Computed values

| compound | method | remark | result |
|---|---|---|---|
| non-crystalline Sb₃₀P₈Te₆₂ | r2SCAN+rVV10 | a learned potential made the glass | harmonic heat capacity (100 K) 0.173 J/(g K); harmonic heat capacity (150 K) 0.191 J/(g K); harmonic heat capacity (200 K) 0.199 J/(g K); harmonic heat capacity (250 K) 0.203 J/(g K); harmonic heat capacity (300 K) 0.205 J/(g K); harmonic heat capacity (400 K) 0.208 J/(g K) |
| amorphous Ge44Si23Se33 | r2SCAN+rVV10 | a learned potential made the glass | harmonic heat capacity (100 K) 0.224 J/(g K); harmonic heat capacity (150 K) 0.284 J/(g K); harmonic heat capacity (200 K) 0.318 J/(g K); harmonic heat capacity (250 K) 0.339 J/(g K); harmonic heat capacity (300 K) 0.352 J/(g K); harmonic heat capacity (400 K) 0.366 J/(g K) |
| non-crystalline 60In₂O₃·40Al₂O₃ | r2SCAN+rVV10 | a learned potential made the glass | harmonic heat capacity (100 K) 0.178 J/(g K); harmonic heat capacity (150 K) 0.269 J/(g K); harmonic heat capacity (200 K) 0.343 J/(g K); harmonic heat capacity (250 K) 0.399 J/(g K); harmonic heat capacity (300 K) 0.441 J/(g K); harmonic heat capacity (400 K) 0.497 J/(g K) |
| amorphous Si25Ge22Te53 | r2SCAN+rVV10 | a learned potential made the glass | harmonic heat capacity (500 K) 0.268 J/(g K); harmonic heat capacity (600 K) 0.270 J/(g K) |
| non-crystalline 85Ta₂O₅·15La₂O₃ | r2SCAN+rVV10 | a learned potential made the glass | harmonic heat capacity (500 K) 0.348 J/(g K); harmonic heat capacity (600 K) 0.360 J/(g K) |
| amorphous Al80Ca20 oxynitride with 5% N | r2SCAN+rVV10 | a learned potential made the glass | harmonic heat capacity (500 K) 0.971 J/(g K); harmonic heat capacity (600 K) 1.02 J/(g K) |
| an amorphous solid of 15.0% Ga, 25.0% Ge, 60.0% Se by atoms | r2SCAN+rVV10 | a learned potential made the glass | harmonic heat capacity (100 K) 0.223 J/(g K); harmonic heat capacity (150 K) 0.269 J/(g K); harmonic heat capacity (200 K) 0.292 J/(g K); harmonic heat capacity (250 K) 0.304 J/(g K); harmonic heat capacity (300 K) 0.311 J/(g K); harmonic heat capacity (400 K) 0.318 J/(g K) |
| non-crystalline 84Ta₂O₅·16La₂O₃ | r2SCAN+rVV10 | a learned potential made the glass | harmonic heat capacity (500 K) 0.348 J/(g K); harmonic heat capacity (600 K) 0.360 J/(g K) |